surface reaction Ni(CH3N(CH3)CH2CHN(CH3)CH3)Cl2(ads) → NiCl2(ads) + CH3N(CH3)CH2CHN(CH3)CH3(ads) on Al-terminated NiAl(100) / harmonic transition-state theory on rev-vdW-DF2 (remark: this method missed its lab check on barriers; the saddle has no imaginary mode on a rigid slab; an earlier saddle may be higher) / log10 of the forward rate constant in s⁻¹ at 200 °C: 10.6 / log10 of the forward rate constant in s⁻¹ at 300 °C: 11.1 / log10 of the forward rate constant in s⁻¹ at 400 °C: 11.4 / 300 °C reverse rate constant per site at unit coverages, log10(k/s⁻¹): 8.5
a-GaZnO (Ga:Zn = 1:2), O atom (bonded to 1 Ga and 3 Zn; 3.26 Å from the defect) at interstitial H (charge +1; as a hydroxyl; nearest metals Zn at 2.3 Å, Zn at 2.4 Å, Ga at 2.6 Å, Zn at 2.7 Å and Zn at 3.1 Å) / r²SCAN (remark: such values missed their lab check; a learned potential made the glass; includes a lasting rearrangement of the glass) / ¹⁷O NMR quadrupolar coupling parameter C_Q: 3.13 MHz / quadrupolar asymmetry: 0.63
adsorbed SiHCl3 on iPr-amd-precovered (1.3 nm⁻²) Co/Si-terminated CoSi(100), 1.56 nm² cell, iPr-amd: N,N'-diisopropylacetamidinate / rev-vdW-DF2 / adsorbate net charge from Bader charge analysis: -0.06 e / work function change upon adsorption, ΔΦ: 0.04 eV / highest adsorbate normal-mode frequency (harmonic approximation): 2201 cm^-1
YAl3N4 (space group Cm), Rh on Al's site, an ordered alloy, on the 2a site with 4 N neighbours at a mean 1.95 Å, with the pure elements as reservoirs / HSE (remark: a hybrid suits this metal reservoir poorly; not checked against measurements) / E_form (E_F at midgap): 5.08 eV / q minimizing the formation energy E_f(q) at E_F = E_g/2 above the VBM: 0.00 e / defect formation energy of the +2 charge state for E_F at the valence band edge: 2.99 eV / defect formation energy of the +1 charge state for E_F at the valence band edge: 3.80 eV / defect formation energy of the 0 charge state for E_F at the valence band edge: 5.08 eV / defect formation energy of the -1 charge state for E_F at the valence band edge: 7.22 eV